First-principles data

an unsupported 5-cation-layer Hf0.5Zr0.5O2 (-111) slab cleaved from the monoclinic P21/c phase (alternating Hf and Zr planes, 3 HCl adsorbed per 44 Å² cell on each surface) was studied in PBEsol on r2SCAN+rVV10 geometries (remark: not checked against measurements; sensitive to the arrangement of H), where its absolute value of the vacuum-level discontinuity across the film equals 0.00 eV.
Within HSE06 on r2SCAN+rVV10 geometries, a free-standing (100) film of 6 cation layers cut from polar orthorhombic (Pca21) HfO2 (polar axis c, with 2 × (O replaced by NH) on each face per 25 Å² cell) (remark: not checked against measurements; sensitive to the arrangement of H) is found to have an absolute value of the vacuum-level discontinuity across the film of 0.00 eV and an ionization potential change ΔI compared with the bare slab (bulk valence band top to vacuum level, both faces averaged) of -2.23 eV.
Within PBEsol on r2SCAN+rVV10 geometries, a free-standing (112) slab of tetragonal (P42/nmc) ZrO2 with 8 cation layers (planes indexed using lattice constants 3.6, 3.6, 5.2 Å, after adsorption of 4 H2O on each face of the 37 Å² cell) (remark: not checked against measurements; it may have no barrier to the lower form; sensitive to the arrangement of H; only metastable) is found to have an absolute value of the vacuum-level discontinuity across the film of 0.01 eV.